α-molybdenum trichloride in C2/m, #12, non-spin-polarized | r2SCAN+D4 | enthalpy of formation -1.12 eV atom⁻¹; vs experimental value: MoCl3 (α, C2/m): formation enthalpy -1.045 eV/atom (298.15 K)
Rb2HfO3 in C2/m | r2SCAN+rVV10 | enthalpy of formation -2.66 eV atom⁻¹
hexagonal lanthana | GGA-PBE | enthalpy of formation -3.39 eV atom⁻¹; vs experimental value: formation enthalpy -1793.7 kJ/mol (A-type, 298 K)
monoclinic iron(III) oxide in C2/m, #12 | HSE | enthalpy of formation -1.73 eV atom⁻¹; vs experimental value: Fe2O3 (α, R-3c): formation enthalpy -824.2 kJ/mol, or -1.708 eV/atom (298 K)
ZnSnF6 in R-3 | r²SCAN | enthalpy of formation -2.69 eV atom⁻¹
orthorhombic F6 Mn1 Ni2 in Cmmm, #65 | GGA-PBE | enthalpy of formation -1.92 eV atom⁻¹
NaLi2TaO4 in Pmn21 | r²SCAN | enthalpy of formation -2.59 eV atom⁻¹
orthorhombic Cr3 Cs4 Pt3 S8 in Cmm2, #35 | GGA-PBE | enthalpy of formation -0.80 eV atom⁻¹
rhombohedral cesium lead fluoride in R3c, #161 | HSE06+D3 | enthalpy of formation -2.59 eV atom⁻¹
monoclinic ordered Sr$_{0.5}$Ca$_{1.5}$MgP$_{2}$ in P2$_{1}$, #4 | r²SCAN | enthalpy of formation -1.20 eV atom⁻¹
monoclinic Cu1 La2 Rb1 S6 in C2/m, #12 | r2SCAN+rVV10 | enthalpy of formation -1.60 eV atom⁻¹
1T-TaTe2 in P-3m1 | r2SCAN+rVV10 | enthalpy of formation -0.39 eV atom⁻¹
Cs3SbF6 in Fm-3m | GGA-PBE | enthalpy of formation -2.57 eV atom⁻¹
monoclinic ordered In$_{0.2}$Al$_{0.8}$As in Cc, #9 | r2SCAN+rVV10 | enthalpy of formation -0.55 eV atom⁻¹
Ti2RuAl in Fm-3m | r²SCAN | enthalpy of formation -0.49 eV atom⁻¹
monoclinic F12 Fe2 Mn3 in P2/c, #13 | r2SCAN+U | enthalpy of formation -2.79 eV atom⁻¹
orthorhombic Li5 O10 Si2 V2 in Pmm2, #25 | r2SCAN+U | enthalpy of formation -2.61 eV atom⁻¹
cubic As1 Cs1 K2 in Fm$\bar{3}$m, #225 | r²SCAN | enthalpy of formation -0.45 eV atom⁻¹
hexagonal As1 Cl1 Te1 in P6$_{3}$mc, #186 | vdW-DF-cx | enthalpy of formation -0.40 eV atom⁻¹
orthorhombic nickel monophosphide in Pbca, #61 | r²SCAN | enthalpy of formation -0.47 eV atom⁻¹
cubic Co2 Hg1 S4 in Fd$\bar{3}$m, #227 | GGA-PBE | enthalpy of formation -0.34 eV atom⁻¹
tetragonal Be1 Cu1 Li1 in P4/nmm, #129 | r²SCAN | enthalpy of formation -0.04 eV atom⁻¹
Pd5Bi in Cmme | r²SCAN | enthalpy of formation -0.18 eV atom⁻¹
rhombohedral F6 Mn1 W1 in R$\bar{3}$, #148 | r2SCAN+U | enthalpy of formation -2.81 eV atom⁻¹
Sr2ZnSi in R3m | r²SCAN | enthalpy of formation -0.40 eV atom⁻¹
monoclinic F6 Ru1 Tl2 in C2/m, #12 | r²SCAN | enthalpy of formation -2.07 eV atom⁻¹
cubic hafnium oxysulfide in P2$_{1}$3, #198 | r²SCAN | enthalpy of formation -2.81 eV atom⁻¹
monoclinic Li1 Sn1 in P2/m, #10 | GGA-PBE | enthalpy of formation -0.33 eV atom⁻¹; vs experimental value: Li1 Sn1 (ζ): formation enthalpy -70.2 kJ/mol
rhombohedral B1 Ba2 Nb1 O6 in R3m, #160 | r²SCAN | enthalpy of formation -2.99 eV atom⁻¹
AuAlS2 in Fdd2 | r2SCAN+rVV10 | enthalpy of formation -0.72 eV atom⁻¹
monoclinic Cs4 Eu1 Se6 Si2 in C2, #5 | GGA-PBE | enthalpy of formation -1.12 eV atom⁻¹
orthorhombic Bi2 Ni1 in Pnma, #62 | r2SCAN+rVV10 | enthalpy of formation 0.01 eV atom⁻¹